DFT results

ZnCr<sub>2</sub>O<sub>2</sub>Se<sub>2</sub> [Cm], P<sub>Se</sub> center (site 2 of 3), sublattice concentration 1/8 by PBEsol → lattice constant a 11.90 Å, lattice constant b 6.431 Å, lattice constant c 6.659 Å, mean distance from the doped site to its 4 nearest neighbours 2.348 Å, change in volume per atom -1.264 %
Ca<sub>4</sub>HfZr<sub>3</sub>S<sub>12</sub> [Pm] by PBEsol → energy of formation -1.82 eV per atom
RhPtCo<sub>3</sub>Al<sub>10</sub> [Pm], neutral Pt<sub>Co</sub> center (next to 8 Al, 1 Co and 1 Rh), 30-atom simulation cell, with respect to the elemental phases by MACE-MPA-0 (machine-learned potential) → defect formation energy -0.65 eV
ZnSiCS, (11-20) film, about 8 Å thick (on the ordered crystal's own axes) by PBEsol → electron affinity 4.09 eV
Al<sub>3</sub>AsSb<sub>2</sub> [P3m1] by PBE+D3(BJ) → energy of formation -0.16 eV per atom
alpha-iron, Ni<sub>Fe</sub> center, sublattice concentration 1/32 by PBEsol → substitution energy 0.33 eV
Ta<sub>3</sub>Ge<sub>2</sub>Si<sub>4</sub> [C222] by optB88-vdW → volume 15.5 Å³ per atom
AlGaO<sub>3</sub> [R3c], neutral Ga<sub>Al</sub> center, 40-atom simulation cell, with respect to the elemental phases by MACE-MPA-0 (machine-learned potential) → defect formation energy 3.05 eV